Calculated properties

Task: estimate the RPBE result for Cl diffusion along the Σ27 (115)[1-10] symmetric tilt grain boundary in fcc Cu (remark: the same calculation in r2SCAN missed its lab check).
Answer: activation energy including any defect formation (along [1-10]) 0.89 eV, activation energy including any defect formation (along [55-2]) 1.15 eV, activation energy in the easiest direction minus the bulk's -0.36 eV and activation energy in the easiest direction minus the bulk's, plus the segregation energy -0.81 eV

Task: estimate the PBEsol ΔSCF on r2SCAN+rVV10 geometries result for a Zr atom (in C12H29O4Zr; bonded to 4 O, and to 2 O of the surface) of reacted Zr(OiPr)4 (turned into C12H29O4Zr (with H from the slab, on O)) on hydroxylated α-cristobalite SiO2(101) (single silanols, 4.9 OH/nm²) (adsorption density 0.61 nm⁻²) (remark: not checked against measurements; other products may be lower; less sure for a transition metal in a compound).
Answer: core-level Zr 3d5/2 binding-energy shift (relative to Zr bonded to 4 O in gaseous Zr(OiPr)4) 0.03 eV

Q: What does HSE06 on r2SCAN geometries give for an H atom (neighbours In at 1.97 Å (which has 4 O), In at 2.03 Å (5 O); nearest O at 2.64 and 2.78 Å) at an O vacancy holding one H (charge +1; as H on metal; the missing O was bonded to 2 In and 1 Ga; nearest metals In at 2.1 Å, In at 2.3 Å, Ga at 2.7 Å, Zn at 3.0 Å and Ga at 3.2 Å) in amorphous 2:1:3 indium-gallium-zinc oxide (remark: such values missed their lab check, which had only other elements; a learned potential made the glass; includes a lasting rearrangement of the glass)?
A: The quadrupole coupling C_Q of ²H is 0.040 MHz and the field-gradient asymmetry η is 0.32.

Q: What does CCSD(T)//ωB97X-D3(BJ) give for the abstraction reaction SiH2I2 + CF3 → SiHI2 + CHF3 in the gas phase?
A: The reaction enthalpy at 298 K is -81.0 kJ/mol.

Task: estimate the CCSD(T)//ωB97X-D3(BJ) result for the gas-phase ion-pair formation e⁻ + GeH3(OSiMe3) → GeH3⁻ + OSiMe3⁺ (rearranged) + e⁻ (remark: not checked against measurements).
Answer: thermochemical threshold energy at 0 K 8.93 eV

Q: What does PBEsol on rescaled r2SCAN geometries give for a free-standing 1.05 nm thick (10-11) film of Re in P63/mmc (10 atomic layers, both faces Re-terminated and cut 0.35 Å above the next layer, 300 K, current along [1-210]) (remark: not checked against measurements)?
A: The ballistic conductance per width is 15.0 G₀/nm, the ballistic conductance per cross-sectional area is 1.11 ×10¹⁵ S/m², the ratio to the bulk's ballistic conductance per area is 0.961 and the ratio to the bulk's conductivity (at the same constant relaxation time) is 0.759.

Task: estimate the RPBE ΔSCF on r2SCAN+rVV10 geometries result for a surface Ti atom (bonded to 5 N, and to Si of the adsorbate; level with the adsorbate-free surface's top heavy atom) beside intact adsorbed SiH3 on bare (100) face of TiN (adsorption density 0.86 nm⁻²) (remark: its lab check passed, but had no case like this; its calibration, in a metal, may not carry over).
Answer: core-level Ti 2p3/2 binding energy (from the Fermi level, calibrated to one measured line) 454.82 eV

Task: estimate the B2GP-PLYP-D3(BJ)//ωB97X-D3(BJ) result for electron-induced charge-separating dissociation of the isolated YCl3(pyridine) complex into YCl3⁻ and pyridine⁺, with the electron scattered (py: pyridine) (remark: not checked against measurements).
Answer: thermochemical threshold energy at 0 K 9.35 eV

Task: estimate the harmonic transition-state theory on r2SCAN+rVV10//rev-vdW-DF2 result for N2H4* → NH2NH* + H* on Rh(111) already carrying 3.0 × 10¹⁴ PF3/cm² (1.01 nm² of surface per periodic cell) (remark: the same calculation in rev-vdW-DF2 missed its lab check on clean surfaces' barriers; any barrier to entering the layer is left out; the slab's lower magnetic state isn't used).
Answer: log10 of the reaction probability per collision from the gas (300 °C, if the layer doesn't block it) 0.0

Q: What does DFT (r2SCAN) give for a Ga atom (bonded to 4 O; 2.76 Å from the defect) at an O vacancy with one H 2.1 Å away (charge -1; as H on metal; the missing O was bonded to 3 Ga; the metals nearest to the vacant site are Ga at 1.4 Å, Ga at 1.6 Å, Ga at 2.2 Å, Ga at 3.2 Å and Ga at 3.6 Å) in amorphous Ga2O3 (remark: such values missed their lab check; a learned potential made the glass; metals trap two of the electrons; the sign means little, as η is near 1)?
A: The quadrupole coupling C_Q of ⁷¹Ga is 19.1 MHz and the field-gradient asymmetry η is 0.92.

Task: estimate the DFT (r2SCAN) result for an O atom (bonded to 1 In and 3 Zn; 3.46 Å from the defect) at interstitial H (charge +1; as a hydroxyl; nearest metals Zn at 2.4 Å, Zn at 2.5 Å, In at 2.7 Å, In at 2.7 Å and Zn at 3.0 Å) in amorphous In-Zn-O with In:Zn = 1:2 (remark: not checked against measurements; a learned potential made the glass; without the cell's charged background, about 0.2 eV higher per unit of positive charge; with the core hole its sign may differ).
Answer: initial-state O 1s binding-energy shift (relative to its element's mean in the defect-free film) 0.53 eV and initial-state O 1s binding-energy shift (relative to the same atom without the defect) 0.11 eV

Task: estimate the PBEsol on HSE06 geometries result for a complex of an Al atom occupying a Zr lattice site and a Si atom occupying a Hf lattice site (Al_Zr–Si_Hf) in HfZrO4 (HZO) in Pc (polar orthorhombic phase, Hf and Zr in alternate (001) planes, charge 0, spin 1/2, about C1 symmetry, nucleus: Al with 6 O at 1.91 to 2.12 Å, part of the defect, 4.34 Å from the atom with the most spin) (remark: a lower, rearranged state exists; the isotropic part lacks core polarization).
Answer: isotropic ²⁷Al hyperfine coupling a -0.45 MHz and axial ²⁷Al hyperfine coupling b (A∥ = a + 2b) 0.20 MHz

Task: estimate the r2SCAN molecular dynamics result for one impact of a neutral 25 eV Ar atom on W(110) loaded with 14.2 F per nm², starting from the bare surface (θ_in = 0°, aimed 0.1 Å from the topmost atom, here F, along a line 0.08 Å from F 1.6 Å above the top and 1.37 Å from W in the top level, surface at 0 K) (remark: not checked against measurements; one trajectory, not a mean).
Answer: number of the slab's bonds left broken 0.00

Q: What does HSE06+D3(BJ) give for V_O near the a-Al2O3/1L-MoS2 interface (2.1 Å into the amorphous Al2O3 from interface 1, total charge +1, reaction: H in the O vacancy → the vacancy + H on a nearby anion) (remark: one path at one site in one model; an end point may not be fully relaxed; may include a change elsewhere in the stack; not checked against measurements)?
A: The forward barrier is 2.31 eV, the reverse barrier is 1.54 eV and the reaction energy (final less initial state) is 0.78 eV.

Q: What does r2SCAN+rVV10 give for a 2-atom Mo cluster on hydroxylated monoclinic HfO2(-111), with 2.3 terminal OH and 2.3 bridging OH per nm² (lowest form found, unreacted with the surface) (remark: this method missed its lab check; the intact adatom is only metastable)?
A: The binding energy per atom against isolated adatoms (positive if bound) is 1.20 eV and the energy to detach one atom as an isolated adatom is 2.39 eV.

Task: estimate the DFT (r2SCAN) result for interstitial Fe near the interface of SiO2 on Si(001) (model 2) (1.5 Å into the Si from interface 1, bonded to 4 O at charge +2, bonded to 6 Si at charge -2) (remark: one site in one model; one charge is only metastable; includes a wider rearrangement of the stack; its rebonding leaves an atom further out short of a bond; the defect moves or rebonds away from this site).
Answer: transition level above valence band of Si (-1/-2) 1.34 eV

Task: estimate the LAK with a full core hole on r2SCAN geometries result for an O atom (of a hydroxyl; neighbours Ga at 1.96 Å (which has 5 O), In at 2.26 Å (6 O), In at 2.26 Å (6 O); H at 1.004 Å; 1.0 Å from the defect) at interstitial H (charge +1; as a hydroxyl; nearest metals Ga at 2.5 Å, Ga at 2.5 Å, Zn at 2.6 Å, In at 2.7 Å and In at 2.7 Å) in amorphous In-Ga-Zn oxide (In:Ga:Zn = 2:1:2) (1 eV broadening, energy scale calibrated to ZnO's measured peak) (remark: such values missed their lab check; a learned potential made the glass; includes a lasting rearrangement of the glass).
Answer: onset of the O K-edge absorption (where the cross-section reaches 0.25 Mb) 533.69 eV, centroid of the O K-edge absorption (over 528 to 548 eV) 539.59 eV, peak energy of the O K-edge absorption (1st of 2 peaks) 535.5 eV and peak energy of the O K-edge absorption (2nd of 2 peaks) 539.4 eV

Task: estimate the ωB97M-V//ωB97X-D3(BJ) result for the electron-induced ion-pair dissociation of gaseous Mn(NH2)(CO)3 into CO⁺ and Mn(NH2)(CO)2⁻ (remark: not checked against measurements; unsure, as CCSD(T) disagrees; the double hybrid and the other functionals disagree; a ground state's spin is unsure; spin-contaminated).
Answer: thermochemical threshold energy at 0 K 13.92 eV

Q: What does r2SCAN with half a core hole give for an O atom (neighbours In at 2.08 Å (which has 5 O), In at 2.15 Å (5 O), In at 2.15 Å (5 O), In at 2.42 Å (6 O)) in amorphous In-Ga-O with In:Ga = 2:1 (pristine structure from quench run 1, 1 eV line broadening, absolute energy scale set by the measured peak of ZnO) (remark: such values missed their lab check; a learned potential made the glass)?
A: The onset of the O K-edge absorption (where the cross-section reaches 0.25 Mb) is 531.62 eV, the centroid of the O K-edge absorption (over 528 to 548 eV) is 538.37 eV, the peak energy of the O K-edge absorption (1st of 2 peaks) is 533.7 eV and the peak energy of the O K-edge absorption (2nd of 2 peaks) is 538.3 eV.

Q: What does transition-state theory on RPBE//r2SCAN+rVV10 give for the etch step (*NH)2(*O)SiF + HF(g) → (*NH)2SiF2 + *OH (HF breaking the Si-O back bond) on amorphous Si2N2O with 1.7 NH2, 3.4 OH and 3.4 NH per nm² (at the Si that starts bonded to F at 1.59, O at 1.64, N at 1.69 and N at 1.71 Å, whose 1.64 Å bond breaks, 1.18 nm² cell) (remark: r2SCAN+rVV10 missed its lab check on barriers; a higher saddle may lie on the way; its edge-sharing tetrahedra may be unusually reactive; one patch of a glass that a learned potential made; one site of one small amorphous model; the surface is metastable, as it has a lower form)?
A: The log10 of the rate constant of crossing the barrier in s⁻¹ (from the adsorbed state, 25 °C) is -19.9, the log10 of the rate constant of crossing the barrier in s⁻¹ (from the adsorbed state, 250 °C) is -5.8 and the log10 of the rate constant of crossing the barrier in s⁻¹ (from the adsorbed state, 600 °C) is 1.8.

Q: What does r2SCAN+rVV10 give for the band of the bend of OH bonded to Ga and In (one mode per cell) at the reacting site before the step O-HfCl3* + H2O → O-HfCl2(OH)* + HCl (earlier: HfCl4 binds at O-H and loses Cl as HCl) on amorphous InGaZnO4 with 6.9 OH per nm² (1.2 nm² cell) (remark: such values missed their lab check in r2SCAN+rVV10; one small patch, and a learned potential made the glass; other bonds also changed, which the equation doesn't show)?
A: The harmonic wavenumber is 941 cm-1 and the harmonic wavenumber with D in place of H is 721 cm-1.

Task: estimate the harmonic transition-state theory on RPBE//rev-vdW-DF2 result for Ir(CH2CH)(C2H4)(a) → Ir(C2H4)(a) + CH2CH(a) on the iridium (100) surface.
Answer: log10 of the forward rate constant in s⁻¹ (200 °C) 9.4, log10 of the forward rate constant in s⁻¹ (300 °C) 9.9, log10 of the forward rate constant in s⁻¹ (400 °C) 10.3 and log10 of the backward rate constant in s⁻¹ (300 °C, per site at unit coverages) 7.8

Q: What does r2SCAN+rVV10 + harmonic transition-state theory on rescaled r2SCAN geometries and vibrations give for B_i diffusion in AlTi2N in P6_3/mmc ([001] direction, where diffusivity is lowest) (remark: not checked against measurements)?
A: The log10 of the diffusivity in m²/s (100 °C) is -75.0, the log10 of the diffusivity in m²/s (400 °C) is -44.0, the log10 of the diffusivity in m²/s (800 °C) is -29.7, the activation energy of diffusion (Arrhenius slope at 400 °C) is 5.14 eV and the log10 of the diffusion prefactor D0 in m²/s (400 °C) is -5.5.

Task: estimate the harmonic transition-state theory on RPBE//rev-vdW-DF2 result for AlCl3* → AlCl2* + Cl* on Al3Sc(111) (Al/Sc-terminated) with 2.5 nm⁻² of preadsorbed N,N'-dimethylacetamidinate (2.03 nm² cell, Me-amd: N,N'-dimethylacetamidinate) (remark: the layer rearranges into a higher form than its reference, and a lower one may exist; the saddle has no imaginary mode on a rigid slab; may be too fast, as any rise to the separated fragments isn't counted; the reactant is unbound in this method, so this means little).
Answer: log10 of the forward rate constant in s⁻¹ (200 °C) 13.0, log10 of the forward rate constant in s⁻¹ (300 °C) 13.1 and log10 of the forward rate constant in s⁻¹ (400 °C) 13.1

Q: What does harmonic transition-state theory on rev-vdW-DF2 give for the reaction NiCp(NO)* + H* → Ni(NO)* + CpH* on Ni(111) (remark: this method missed its lab check on barriers; the path's real top is probably higher; only an estimate, as no saddle converged)?
A: The log10 of the forward rate constant in s⁻¹ (200 °C, per site at unit coverages) is 0.1, the log10 of the forward rate constant in s⁻¹ (300 °C, per site at unit coverages) is 2.3 and the log10 of the forward rate constant in s⁻¹ (400 °C, per site at unit coverages) is 3.8.

Task: estimate the harmonic transition-state theory on r2SCAN+rVV10//rev-vdW-DF2 result for the elementary step SiH4* → SiH3* + H* on the Si-terminated (210) surface of HfSi (cell with b < c < a) (remark: the same calculation in rev-vdW-DF2 missed its lab check on barriers).
Answer: log10 of the forward rate constant in s⁻¹ (200 °C) 11.4, log10 of the forward rate constant in s⁻¹ (300 °C) 11.7, log10 of the forward rate constant in s⁻¹ (400 °C) 12.0, log10 of the backward rate constant in s⁻¹ (300 °C, per site at unit coverages) 10.9 and log10 of the reaction probability per collision from the gas (300 °C) 0.0

Q: What does hybrid DFT (HSE06) give for a Si vacancy near the interface of Al2O3 on Si(001) (8.6 Å into the Si from interface 2, the lower (001) face of Si against Al2O3, at a site bonded to 4 Si) (remark: one site in one model)?
A: The net spin moment (charge state -3) is 1 μB, the shortest distance across the vacancy, Si-Si (charge state -3) is 3.17 Å and the largest Hirshfeld spin of one atom, on Si (charge state -3) is 0.24 μB.

Q: What does r2SCAN+rVV10 give for atomic N adsorbed on AlN(0001), with OH on three in four of the top Al atoms and H2O on the rest (coverage 1.00 per nm²) (remark: the slab has an unscreened polarization field; the surface is metastable, as it has a lower form; at best metastable, as a reacted form is lower in r2SCAN+rVV10)?
A: The net Bader charge on the adsorbate is -0.01 e, the vacuum level shift on adsorption is 0.03 eV and the magnitude of the adsorbate's Hirshfeld spin moment is 2.93 μB.

Task: estimate the DFT (r2SCAN) result for an O atom (bonded to 1 Ga and 3 Zn; 2.97 Å from the defect) at an O vacancy (charge +2; the missing O was bonded to 1 In, 2 Ga and 1 Zn; nearest metals In at 1.9 Å, Ga at 2.2 Å, Zn at 2.2 Å, Ga at 2.3 Å and Zn at 2.9 Å) in amorphous 2:1:1 indium-gallium-zinc oxide (remark: not checked against measurements; a learned potential made the glass; without the cell's charged background, about 0.2 eV higher per unit of positive charge; with the core hole its sign may differ).
Answer: initial-state O 1s binding-energy shift (relative to its element's mean in the defect-free film) 0.24 eV and initial-state O 1s binding-energy shift (relative to the same atom without the defect) 0.05 eV

Q: What does r2SCAN ΔSCF on r2SCAN+rVV10 geometries give for a Cl atom (bonded to Si of the surface) of reacted GeCl4 (split into Cl3Ge (on Si) and Cl (on Si)) on (OH + H)/Si(100)-(2×1) (one pair per dimer, all OH on one side of the row) (adsorption density 0.85 nm⁻²) (remark: its lab check passed, but had no case like this; the surface is metastable, as it has a lower form; includes a rearrangement of the slab; other products may be lower)?
A: The core-level Cl 2p3/2 binding energy (from the vacuum level of the adsorbate-free surface, calibrated to one measured line) is 203.70 eV.

Task: estimate the DD-PBE0 on HSE06 geometries result for P on the In site (P_In) in InP (indium phosphide) (charge +1, spin 1/2, about C3v symmetry, nucleus: P with 3 In at 2.56 to 2.57 Å and 1 P at 2.61 Å, with the most spin) (remark: its structure isn't quite that of the measured centre).
Answer: net spin on the atom (in its Voronoi cell) 0.331 electrons

Task: estimate the PBE0-D3(BJ)//ωB97X-D3(BJ) result for the gas-phase dissociative electron attachment e⁻ + Cu(acac)(NMe3) → Cu(NMe3)⁻ (as loosely held pieces) + acac (acac: acetylacetonato) (remark: not checked against measurements).
Answer: thermochemical threshold energy at 0 K 3.25 eV